{"compound": "thermal atomic layer deposition of Rh on Rh(111) from Rh(acac)(CO)2 and N2O, with the metal precursor dosed first", "system": "doses: 10 Pa for 2 s then 100 Pa for 10 s, with 5 s purges, acac: acetylacetonate", "method": "a mean-field microkinetic model on rev-vdW-DF2 (worse than guessing on published processes)", "remark": "this model missed its lab check; the model has no sink for the precursor's carbon, so any that stays limits growth; the precursor may go on decomposing, so the real window may end far lower; the film may be impure", "lower limit of the ALD temperature window (scanned from 50 to 400 °C) [°C]": 275}
{"compound": "thermal atomic layer deposition of Ru on Ru(0001) using RuCl4, CH3CH2I and H2, pulsed in that order", "system": "doses: 10 Pa for 2 s then 100 Pa for 10 s then 100 Pa for 10 s, with 5 s purges", "method": "a mean-field microkinetic model on RPBE//rev-vdW-DF2 (worse than guessing on published processes)", "remark": "this model missed its lab check", "lower limit of the ALD temperature window (scanned from 50 to 400 °C) [°C]": 200, "maximum ALD window temperature in a 50–400 °C scan [°C]": 400}